According to harmonic transition-state theory on r²SCAN+rVV10//rev-vdW-DF2, Al(acac)Cl2* → AlCl2* + acac* (acac = acetylacetonate) over the Al termination of NiAl(100) (acac: acetylacetonate) (remark: the same calculation in rev-vdW-DF2 missed its lab check on barriers; an adsorbate has partly split; DFT didn't follow the whole path) has a log10 k_f(200 °C) in s⁻¹ of 2.8, a log10 k_f(300 °C) in s⁻¹ of 4.7 and a log10 k_f(400 °C) in s⁻¹ of 6.0.

At the RPBE//rev-vdW-DF2 level, the elementary step *CH3CH2I → *CH2CH2I + *H on Ir(111) in the presence of 1.9 adsorbed MeCp per nm² (simulation cell of 1.61 nm² in the surface plane) (remark: the clean surface's cell may differ in width; further bonds break past the saddle) shows a transition-state energy relative to that on the clean surface, both referenced to the gas phase of 0.71 eV.

At the optB86b-vdW on r²SCAN geometries level, Co diffusion by exchange with a vacancy in RhAl in No. 221 (Al sublattice, paired with V_Al, rich limits at the elemental references or the onset of spontaneous vacancy formation, other compounds not considered) (remark: the same calculation in r2SCAN missed its lab check; diffusion in real samples may be far faster) shows a diffusion activation energy at the equilibrium vacancy concentration under Rh-rich conditions of 2.59 eV and a diffusion activation energy at the equilibrium vacancy concentration under Al-rich conditions of 4.32 eV.

At the r²SCAN+rVV10 level, N2 on an initially clean (110) surface of GaAs (0.74 intact molecules per nm²) shows a surface deformation energy of 0.00 eV, an adsorbate distortion energy of 0.00 eV, an interaction energy (E_int) of the distorted fragments, adsorbate and surface of -0.18 eV, a change in nonlocal dispersion energy on adsorption of -0.10 eV, a ΔZPE of adsorption of 0.02 eV and a harmonic wavenumber of the highest-frequency adsorbate mode of 2417 cm-1.

According to HSE06, Ti on Hf's site next to Zr on Hf's site in HfO2 in Pca21 (charge -2, spin 1, about C1 symmetry, nucleus: Hf with 7 O at 2.06 to 2.22 Å, 3.45 Å from the atom with the most spin) (remark: the electron may be partly the host's own) has a net unpaired spin inside the atomic Voronoi polyhedron of 0.007 electrons and a d-orbital spin population in the atom's PAW sphere of 0.006 electrons.

At the harmonic transition-state theory on rev-vdW-DF2 level, the reaction CH3C(O)CHC(CH2)O* → CH3CCHC(CH2)O* + O* on Al/Cu-terminated η2-CuAl(001) (axes b < c < a) (remark: this method missed its lab check on barriers) shows a log10 k_f(200 °C) in s⁻¹ of -1.5, a log10 k_f(300 °C) in s⁻¹ of 0.9, a log10 k_f(400 °C) in s⁻¹ of 2.5 and a log10 of the backward rate constant in site⁻¹ s⁻¹ at 300 °C and unit coverages of -0.8.

At the PBE0-D3(BJ)//ωB97X-D3(BJ) level, the gas-phase dissociative ionization e⁻ + P(NH2)(OtBu)2 → P(OtBu)2 + NH2⁺ + 2 e⁻ (remark: not checked against measurements) shows a thermochemical threshold E_th(0 K) of 14.56 eV.

At the DD-PBE0 on HSE06 geometries level, Rh on Zr's site in monoclinic ZrO2 in P21/c (charge +2, spin 3/2, about C1 symmetry, nucleus: O with 3 Zr at 2.06 to 2.14 Å, 5.25 Å from the atom with the most spin) (remark: a lower, rearranged state exists; the sign means little, as η is near 1) shows a ¹⁷O quadrupolar coupling constant C_Q of -0.52 MHz.

According to r²SCAN+rVV10//rev-vdW-DF2, CoCl2(ad) → CoCl(ad) + Cl(ad) on Al/Co-terminated CoAl(110) precovered with CH3 at 6.6 × 10¹⁴ cm⁻² (simulation cell of 0.91 nm² in the surface plane) (remark: the same calculation in rev-vdW-DF2 missed its lab check on clean surfaces' barriers; the energy of spin polarization is rev-vdW-DF2's; the slab's lower magnetic state isn't used; may be off by tenths of an eV, from the treatment of spin) has an activation energy of the reverse reaction from the separately adsorbed products of 1.05 eV.

According to DD-r²SCAN, C incorporated on the B sublattice (CB) in BN in No. 216 (spin state with total moment 1 μB for defect charge 0 and 0 μB for defect charge -1) (remark: one charge is never the lowest (negative U); such values missed their lab check) has a photoluminescence linewidth at 0 K for recombination of a valence-band hole with the defect in charge state -1 of 0.85 eV.

At the rev-vdW-DF2 level, a bilayer of HfSSe (S-Hf-Se from the bottom) in AbC BcA stacking (atomic planes listed from the bottom, A/B/C for anions and a/b/c for cations) (remark: not checked against measurements; sensitive to the choice of valence shells) shows a ΔE_stack vs. AbC AbC of 27.57 meV per unit cell and a vertical distance between the nearest atomic planes of adjacent layers of 3.142 Å.

According to RPBE//rev-vdW-DF2, the reaction SiIN(C(CH3)(NCH3))(CH3)* → SiN(C(CH3)(NCH3))(CH3)* + I* on Ni/Si-terminated NiSi(010) (axes b < a < c) has an energy barrier for the surface reaction from the adsorbed initial state of 0.19 eV.

According to HISS + one-dimensional multiphonon theory with HSE06 coupling, Mg on Al's site next to interstitial H in wurtzite AlN in P63mc (net spin 0 μB at charge 0 and 1 μB at charge -1, in a metastable form at charge -1) (remark: one charge is never the lowest (negative U); one vibration describes it poorly; other routes probably dominate; such values missed their lab check badly, and real capture can be far faster) has a direct NMP hole capture cross section, 300 K, charge state -1 of 4.5e-18 cm².

At the LAK on r²SCAN geometries level, an O atom (bonded to 4 In; 3.92 Å from the defect) at an O vacancy holding two H (charge +2; as one H on metal and a hydroxyl; the missing O was bonded to 2 In and 1 Ga; nearest metals Ga at 1.7 Å, In at 2.3 Å, In at 2.9 Å, In at 3.3 Å and Zn at 3.4 Å) in amorphous multicomponent oxide with In, Ga and Zn cations in a mole ratio of 3:1:1 (remark: such values missed their lab check; a learned potential made the glass; includes a lasting rearrangement of the glass) shows a C_Q(¹⁷O) of -1.65 MHz.

At the DD-r²SCAN level, a Mn–Sn defect pair (MnGa–SnGa) in wurtzite GaN in No. 186 (spin state with total moment 4 μB for defect charge +1 and 5 μB for defect charge 0) (remark: such barriers missed their lab check, and real ones can be far lower) shows an E_b,n (classical, CC diagram, q = +1 before capture) of 0.83 eV, a Marcus barrier for electron capture in charge state +1 of 0.98 eV and a Marcus barrier height for hole trapping at the defect with charge 0 of 0.17 eV.

At the DD-r²SCAN level, Ga on Mg's site next to Ga on Mg's site in MgO in Fm-3m (in its lowest form at each charge) (remark: the pair may not be bound; not checked against measurements) shows a lowest diagonal component of the elastic dipole tensor in its principal axes, for charge state -2 and a Fermi level at the valence band edge (positive if it swells the crystal) of 27.8 eV, an elastic dipole P_mid (intermediate eigenvalue, positive for outward expansion of the crystal), charge -2, E_F = VBM of 32.6 eV and a largest principal elastic dipole component, q = -2, Fermi level referenced to and set at the VBM (positive sign for lattice dilation) of 39.0 eV.

According to HSE06 on r²SCAN geometries, a Zn atom (bonded to 4 O; 2.80 Å from the defect) at interstitial H (charge -1; as H on metal; nearest metals Zn at 1.6 Å, Zn at 1.7 Å, Zn at 2.8 Å, Zn at 3.1 Å and Zn at 3.2 Å) in amorphous Ga-Zn oxide (Ga:Zn = 1:5) (remark: such values missed their lab check; a learned potential made the glass; usually not the lowest form at this charge; includes a lasting rearrangement of the glass) has a ⁶⁷Zn quadrupole coupling constant (C_Q) of 28.0 MHz.

According to r2SCAN, an interstitial O2 molecule in amorphous In-Ga-Zn oxide (In:Ga:Zn = 3:1:2) (mean over sites next to voids) (remark: a learned potential made the glass; not checked against measurements, and a related check on crystals missed) has an effective electron–electron correlation energy U of 0.11 eV.

At the r2SCAN level, an In atom (with a share of the trapped electrons; neighbours O at 2.17, 2.28, 2.29 and 2.44 Å; H at 2.02 Å; nearest metal In at 2.80 Å; 2.02 Å from the defect) at an O vacancy with one H 3.6 Å away (charge -1; as H on metal; the missing O was bonded to 2 In and 2 Zn; the metals nearest to the vacant site are In at 1.8 Å, In at 2.1 Å, Zn at 2.3 Å, Zn at 2.4 Å and In at 3.5 Å) in amorphous multicomponent oxide with In, Ga and Zn cations in a mole ratio of 1:1:4 (remark: a learned potential made the glass; it may ionize in a larger cell; metals trap two of the electrons, and in HSE06 such forms are almost never as stable as charge +1) shows an increase in s-electron count within the atomic sphere relative to the same atom without the defect of 0.09.

At the HSE06 ΔSCF on r²SCAN geometries level, a C–O defect pair (C_i–O_i) in 4H-SiC in No. 186 (4H polytype, charge -2, on the C site with 4 Si at 1.88 to 1.90 Å, atom: Si with 1 O at 1.86 Å and 5 C at 1.86 to 2.36 Å, 1.9 Å from the defect) (remark: such values missed their lab check; the frozen core may make Si's shifts 10 to 20% too large) shows a Si 2p binding energy shift with respect to the corresponding site in the pristine bulk of -1.05 eV and a Si 2p binding energy minus its site-averaged value in the defect-free lattice of -1.03 eV.

At the harmonic transition-state theory on r²SCAN+rVV10//rev-vdW-DF2 level, the elementary step SiH2Cl2(ads) → SiH2Cl(ads) + Cl(ads) on CO-precovered (5.7 nm⁻²) δ-Ni2Si(100) with Ni termination, indexed in the b < a < c setting (simulation cell of 1.05 nm² in the surface plane) (remark: the same calculation in rev-vdW-DF2 missed its lab check on clean surfaces' barriers; the layer rearranges into a higher form than its reference, and a lower one may exist; an adsorbed state may be short-lived; the barrier may be too high, as the path starts above the reactants' lowest state; the saddle has no imaginary mode on a rigid slab; the barrier may be too low, as DFT didn't follow the whole path) shows a log10 k_f(200 °C) in s⁻¹ of 0.7, a log10 k_f(300 °C) in s⁻¹ of 2.8 and a log10 k_f(400 °C) in s⁻¹ of 4.3.

According to HSE06, a Ge–Ge defect pair (GeSi–GeSi) in beta-Si3N4 (spin state with total moment 0 μB for defect charge 0 and 1 μB for defect charge -1) (remark: one charge is never the lowest (negative U); the pair isn't bound at some charges; such energies were too low in their lab check) has an E_opt (vertical), electron photoionization to the conduction band from charge -1 of 1.93 eV and a vertical luminescence energy for valence-band hole capture, initial defect charge -1 of 3.83 eV.

According to ωB97X-D3(BJ), the protonolysis reaction RhF6(g) + CH3OH(g) → Rh(CH3O)F5(g) + HF(g) (remark: spin-contaminated; a ground state's spin is unsure) has a ΔS_r(T = 298 K, P = 1 bar) of 6.0 J/(mol K) and a ΔZPE_rxn of -13.7 kJ mol⁻¹.

At the r²SCAN+rVV10//rev-vdW-DF2 level, the reaction Ni(acac)2(g) + 16 O3(g) → Ni(s) + 10 CO2(g) + 7 H2(g) + 16 O2(g) (acac: acetylacetonate) (remark: this method missed its lab check, putting depositions too far uphill) shows an electronic reaction energy ΔE_r of -57.79 eV, a Gibbs free energy change at 200 °C for gaseous reactants and products each at 1 bar of -69.12 eV, a Gibbs free energy change at 300 °C for gaseous reactants and products each at 1 bar of -71.25 eV and a Gibbs free energy change at 400 °C for gaseous reactants and products each at 1 bar of -73.37 eV.